Simulation summary

Crystal; Space group; System; Functional; Remark; Stable q (core site, E_F − E_V = E_g/2) [e]; Lowest-formation-energy charge state in the bulk crystal, E_F at midgap [e]; ε(0/-1) − E_VBM in the bulk [eV]
aluminium arsenide; F-43m; Al-site Fe in the core of the 30° Al-core Shockley partial, Burgers vector 1/6⟨112⟩, line along ⟨110⟩, glide plane (111), core structure: glide set, with its core atoms paired along the line, one defect per 16.1 Å of line; HSE06 on r2SCAN geometries; not checked against measurements; 1; -1; 0.82